| Crystal | Space group | Method | Volume [Å³/atom] |
|---|---|---|---|
| IrMnCa2O6 | No. 12 | r2SCAN+U | 11 |